We ran r²SCAN on Ag at the Σ5 (001) twist grain boundary in bcc Mo (most stable site, one solute atom per 0.99 nm²) and found that its distance from the Ag solute to the nearest Mo atom is 2.58 Å, its Ag solute charge from Bader analysis is -0.66 e and its Ag solute Voronoi volume is 17.1 Å3.

We ran r²SCAN on TaN (P-6m2) (WC-type structure, in compression along [10-10], other stresses relaxed) and found that its relative volume change at 12% compressive strain is -6.3 %, its relative volume change at 14% compressive strain is -7.0 %, its relative volume change at 16% compressive strain is -7.4 %, its relative volume change at 16.6% compressive strain is -7.5 %, its relative volume change at 18% compressive strain is -7.4 % and its relative volume change at 20% compressive strain is -3.4 %.

When an In atom (bonded to 5 O; 3.52 Å from the defect) at an O vacancy holding two H (charge +2; as one H on metal and a hydroxyl; the missing O was bonded to 4 In; nearest metals In at 2.0 Å, In at 2.2 Å, In at 2.3 Å, In at 2.5 Å and Ga at 3.5 Å) in amorphous In-Ga-Zn oxide (In:Ga:Zn = 3:1:2) is calculated with r²SCAN (remark: not checked against measurements; a learned potential made the glass; includes a lasting rearrangement of the glass; without the cell's charged background, about 0.2 eV higher per unit of positive charge; with the core hole its sign may differ), the initial-state In 1s binding energy relative to the average for indium in the defect-free film is 0.10 eV and the initial-state In 1s core-level binding energy shift relative to the same atom in the defect-free structure is 0.38 eV.

When one Ar atom in densified SiO2 glass is calculated with PBE0-D3(BJ) on r2SCAN+rVV10 geometries (remark: not checked against measurements; the glass is a bond-switching model), the energy of solution at the energetically preferred site (w.r.t. the free gas, negative means bound, median of 5 model cells) is 0.13 eV.

When an O atom (bonded to 4 Zn; 3.14 Å from the defect) at an O vacancy holding two H (charge +2; as one H on metal and a hydroxyl; the missing O was bonded to 2 Ga and 2 Zn; nearest metals Ga at 1.8 Å, Zn at 2.6 Å, Zn at 2.9 Å, Ga at 3.0 Å and Zn at 3.1 Å) in amorphous gallium zinc oxide with an atomic Ga:Zn ratio of 1:1 is calculated with r²SCAN (remark: such values missed their lab check; a learned potential made the glass), the ¹⁷O quadrupolar coupling constant C_Q is 1.74 MHz and the quadrupole asymmetry parameter η is 0.20.

When the Ni/Si-terminated NiSi(010) surface with an adsorbed CHC layer (lattice constants b < a < c) (simulation cell of 1.16 nm² in the surface plane) is calculated with RPBE//rev-vdW-DF2 (remark: not checked against measurements; the surface itself rearranges; at best metastable in rev-vdW-DF2; may be far too high, as forms that rebuild the surface were set aside), the E_form per adsorbate (mean, 12.1 nm⁻², reference states CH4(g), H2(g)) is 4.72 eV.

When a Cl atom (bonded to Si; Cl-Si 2.09 Å; one of 2 alike) of intact adsorbed SiCl4 on clean a-InGaZnO4 slab (adsorption density 0.86 nm⁻²) is calculated with r2SCAN+rVV10 (remark: one small patch, and a learned potential made the glass; at best metastable, as a reacted form is lower), the perpendicular height above the outermost heavy atom of the adsorbate-free substrate is -0.4 Å.

We ran HSE on Sb substituting for the Si atom at a dangling-bond site (three C back bonds) near the interface between SiO2 and the polar faces of 4H-SiC (Si-face (0001) 4H-SiC under study at interface 1 with SiO2, defect depth 0.8 Å in the 4H-SiC) (remark: one site in one model; one charge is only metastable; this method missed its lab check) and found that its defect level (+2/+1) above E_V of 4H-SiC is -0.41 eV.

When CF2C(O)O adsorbed on Rh(211) is calculated with RPBE//rev-vdW-DF2 (remark: the same calculation in rev-vdW-DF2 missed its lab check), the reaction energy of formation from gaseous H2O, CH4, HF and H2 is 5.18 eV.

When the reaction Ru(Me-amd)(CO)* → Ru(Me-amd)* + CO* on Ru(10-15) (Me-amd: N,N'-dimethylacetamidinate) is calculated with optB88-vdW//rev-vdW-DF2 (remark: this method puts whole depositions too far uphill), the ΔE_rxn (species adsorbed separately) is -0.09 eV.

When N on O's site next to interstitial H in Si2N2O (Cmc21) (charge +1, spin 1/2, about Cs symmetry, nucleus: Si with 1 O at 1.62 Å and 3 N at 1.72 to 1.73 Å, 3.84 Å from the atom with the most spin, mean of 2 alike) is calculated with HSE (remark: the isotropic part lacks core polarization), the ²⁹Si Fermi contact term is 2.16 MHz and the anisotropic part b of the silicon-29 hyperfine interaction (where A∥ = a + 2b) is -0.25 MHz.

When Sr in place of Hf at the 180° domain wall on (010) in polar orthorhombic (Pca21) HfO2 (with the tetragonal pattern reversed and the polar layers in register, which is locally Pbca, charge -2, defect at (0, 0, 0) of the non-polar parent's cell, one defect per 53 Å² of wall, wall moving with oxygen crossing the cation plane) is calculated with PBEsol on r2SCAN+rVV10 geometries (remark: not checked against measurements; uncorrected for its images' field, which can attract the wall), the ΔE‡ of the domain-wall step through the defect, easier direction is 0.807 eV, the domain-wall step barrier through the defect, harder direction is 0.896 eV, the overall DW propagation barrier across the defect site (easier direction) is 0.962 eV and the E_a for domain-wall motion past the defect (overall, hard direction) is 1.060 eV.

We ran r²SCAN on a struck Al lattice atom in Al2O3 (corundum lattice, primary knock-on atom with 6 bonds to O, 190-atom simulation cell at 0 K, initial velocity along [0.05 0.95 -1 -0.04], 38° off the direction of a bond partner, impact parameter 0.8 Å for the O atom 4.3 Å ahead, one run at a recoil energy of 17.2 eV) (remark: not checked against measurements) and found that its stored defect energy after relaxation is 6.00 eV.

When an O atom (bonded to 1 Ga and 2 Zn; 2.69 Å from the defect) at an O vacancy (charge 0; the missing O was bonded to 1 In and 3 Zn; nearest metals Zn at 1.5 Å, Zn at 1.7 Å, Zn at 1.8 Å, In at 2.3 Å and Zn at 3.3 Å) in amorphous In-Ga-Zn-O (In:Ga:Zn = 1:1:4) is calculated with r²SCAN (remark: not checked against measurements; a learned potential made the glass; with the core hole its sign may differ), the initial-state O 1s binding energy relative to the average for oxygen in the defect-free film is -0.40 eV and the initial-state O 1s core-level binding energy shift relative to the same atom in the defect-free structure is 0.07 eV.

We ran PBEsol ΔSCF on r2SCAN+rVV10 geometries on an O atom (bonded to C, and to Zr of the surface; accepting an H bond from O) of intact adsorbed acetylacetone (enol) on OH-terminated m-ZrO2(-111) (4.5 bridging OH nm⁻²) (adsorption density 0.75 nm⁻²) (remark: its lab check passed, but had no case like this; at best metastable, as a reacted form is lower; a bond of the surface opens) and found that its O 1s binding energy (referenced to the vacuum level of the adsorbate-free surface, calibrated to one measured line) is 536.06 eV and its O 1s binding energy shift relative to the substrate peak is 1.23 eV.

When a free-standing (011) film of 6 cation layers cut from polar orthorhombic (Pca21) HfO2 (polar axis c, with 1 × (OH⁻ added on the positive face and H⁺ added on the negative face) per 37 Å² cell) is calculated with r2SCAN+rVV10 (remark: not checked against measurements), the interlayer separation Δz between cation planes 1 and 2 (plane 1 at the positive polar surface) is 1.378 Å, the interlayer separation Δz between cation planes 2 and 3 (plane 1 at the positive polar surface) is 1.979 Å, the interlayer separation Δz between cation planes 3 and 4 (plane 1 at the positive polar surface) is 1.707 Å, the interlayer separation Δz between cation planes 4 and 5 (plane 1 at the positive polar surface) is 1.884 Å and the interlayer separation Δz between cation planes 5 and 6 (plane 1 at the positive polar surface) is 1.592 Å.

When a Cl atom (in Cl2Mo; bonded to Mo, and to W of the surface; one of 2 alike) of reacted MoOCl4 (split into Cl2Mo (on W), O (on W) and 2 × Cl (on W)) on bare W(110) surface (adsorption density 0.88 nm⁻²) is calculated with r2SCAN on r2SCAN+rVV10 geometries (remark: other products may be lower), the ground-state Bader charge of Cl is -0.61 e, the Bader charge of Cl with the core hole (hole charge included) is -0.07 e and the screening electrons gained by the adsorbate with the core hole (Bader count, which overstates charge transfer) is 0.72.

We ran CCSD(T)//PBE0-D3(BJ) on the gas-phase reaction Al(NEt2)3 + H2O → Al(NEt2)2(OH) + HNEt2 (remark: not checked against measurements) and found that its ΔH_rxn at 298 K is -54.3 kJ mol⁻¹.

We ran RPBE//rev-vdW-DF2 on C6H6 adsorbed on Cu(111) (remark: the same calculation in rev-vdW-DF2 missed its lab check) and found that its surface binding energy of the adsorbate, E_b (negative if bound) is 0.47 eV and its E_form using CH4 gas and H2 gas as references is 7.47 eV.

We ran r2SCAN+rVV10 on one H2O molecule in amorphous Si44O66 (SiOₓ, x = 1.5) (at the TS, bottleneck of one cell, ring = 7 Si + 5 O, d(bottleneck center–nearest atom) = 2.29 Å in the unperturbed host, guest–host d_min = 1.67 Å for H···O) (remark: the glass is a bond-switching model) and found that its rigid-host harmonic frequency ω of guest mode 7 (in descending order of frequency) is 290 cm⁻¹ and its rigid-host harmonic frequency ω of guest mode 8 (in descending order of frequency) is 200 cm⁻¹.

When gaseous CoS⁻ (quintet, anion of: cobalt monosulfide) is calculated with PBE0-D3(BJ)//ωB97X-D3(BJ) (remark: the triplet is spin-contaminated, so the true gap may differ much; a ground state's spin is unsure), the electronic energy of the S = 1 state relative to the S = 2 state is 0.13 eV.

We ran RPBE + transition-state theory with a kT/h prefactor on a near-interface Ga dangling bond backed by three N, SiO2 on the polar faces of GaN (0.7 Å into the GaN from interface 1, the Ga face, (0001), of GaN against SiO2, total charge 0, reaction: Ga• + H2 → Ga-H + H) (remark: one path at one site in one model; the released atom ends up bonded, not free; the reactants have a lower arrangement; not checked against measurements) and found that its log10 of the zero-point-energy-corrected forward reaction frequency in Hz (s⁻¹) at 125 °C is 4.5 and its log10 of the zero-point-energy-corrected forward reaction frequency in Hz (s⁻¹) at 400 °C is 8.2.

We ran harmonic transition-state theory on rev-vdW-DF2 on the reaction CH2NH2* → CH2NH* + H* on Al/Co-terminated CoAl(110) (remark: this method missed its lab check on barriers) and found that its 200 °C forward rate constant, log10(k/s⁻¹) is 5.7, its 300 °C forward rate constant, log10(k/s⁻¹) is 7.0, its 400 °C forward rate constant, log10(k/s⁻¹) is 7.9 and its 300 °C reverse rate constant per site at unit coverages, log10(k/s⁻¹) is -1.4.

We ran r²SCAN on an O atom (bonded to 1 In and 3 Zn; 2.88 Å from the defect) at an O vacancy holding two H (charge 0; as two H on metals; the missing O was bonded to 1 In and 3 Zn; nearest metals Zn at 2.0 Å, Zn at 2.1 Å, In at 2.4 Å, Zn at 2.6 Å and Zn at 2.6 Å) in amorphous indium zinc oxide with an atomic In:Zn ratio of 1:5 (remark: not checked against measurements; a learned potential made the glass; with the core hole its sign may differ) and found that its initial-state O 1s binding energy relative to the average for oxygen in the defect-free film is 0.41 eV and its initial-state O 1s core-level binding energy shift relative to the same atom in the defect-free structure is -0.09 eV.

When PtGe2 (Pnnm) (r2SCAN structure, axes c < a < b) is calculated with r2SCAN + SOC, the Sharvin conductance per unit area through the (001) plane is 0.374 ×10¹⁵ S/m², the Sharvin conductance per unit area through the (100) plane is 0.344 ×10¹⁵ S/m², the Sharvin conductance per unit area through the (010) plane is 0.440 ×10¹⁵ S/m², the Sharvin conductance per unit area through the (110) plane is 0.416 ×10¹⁵ S/m², the Sharvin conductance per unit area through the (101) plane is 0.372 ×10¹⁵ S/m² and the Sharvin conductance per unit area through the (011) plane is 0.391 ×10¹⁵ S/m².

We ran r²SCAN on an In atom (bonded to 6 O; 3.89 Å from the defect) at interstitial H (charge +1; as a hydroxyl; nearest metals Ga at 2.3 Å, In at 2.5 Å, In at 2.5 Å, Ga at 2.7 Å and Ga at 2.9 Å) in amorphous indium gallium oxide with an atomic In:Ga ratio of 1:2 (remark: not checked against measurements; a learned potential made the glass; without the cell's charged background, about 0.2 eV higher per unit of positive charge; with the core hole its sign may differ) and found that its initial-state In 1s binding energy relative to the average for indium in the defect-free film is -0.32 eV and its initial-state In 1s core-level binding energy shift relative to the same atom in the defect-free structure is 0.20 eV.

When a vacancy of Sn next to interstitial H in rutile SnO2 (P42/mnm) (charge -3, C1 but nearly Cs symmetry, local vibrational mode: the 2nd highest of 3 found about its light atoms, a bend or wag of H across its bond to O) is calculated with RPBE at r2SCAN's lattice (remark: further local modes may be missing), the harmonic vibrational frequency is 1060 cm⁻¹.

We ran r2SCAN+rVV10 on individual Cs atom on a substrate-free, vacancy-free h-BN single layer (remark: this method missed its lab check) and found that its binding energy at the most stable site, relative to the free atom (positive = bound) is 0.28 eV, its E_TS (through-sheet penetration, free atom = 0) is 13.33 eV, its formation energy at the most stable site, referenced to bulk Cs is 0.50 eV and its transition-state energy for passing through the sheet, relative to bulk Cs is 14.11 eV.

When SiH4 adsorbed at the a-Si3N4 surface with 4.3 nm⁻² NH2 and 4.3 nm⁻² NH (molecular adsorption, coverage 0.86 nm⁻²) is calculated with rev-vdW-DF2//r2SCAN+rVV10 (remark: not checked against measurements; one small patch, and a learned potential made the glass; the surface is metastable, as it has a lower form), the adsorption energy, negative when adsorption is favourable is -0.34 eV.

When the gas-phase reaction Rh(CH2CHCH2)3 → Rh(CH2CHCH2) + CH2CHCH2CH2CHCH2 is calculated with r2SCAN-D4//PBE0-D3(BJ) (remark: not checked against measurements), the Δ_rH(298 K) is 250.8 kJ mol⁻¹.

We ran transition-state theory on optB88-vdW//r2SCAN+rVV10 on the reaction MoO2Cl2 → MoOCl2* + O* on bare Co(0001) (0.84 nm² cell, gas at 10 Pa) (remark: r2SCAN+rVV10 missed its lab check on sticking probabilities; with estimated vibrations) and found that its log10 of the forward rate constant from the adsorbed state (s⁻¹) at 250 °C is 5.8.

When the gas-phase ion-pair dissociation e⁻ + TiH2Cl2 → TiH2Cl⁺ (rearranged) + Cl⁻ + e⁻ is calculated with PBE0-D3(BJ)//ωB97X-D3(BJ) (remark: not checked against measurements), the thermochemical onset at 0 K is 8.16 eV.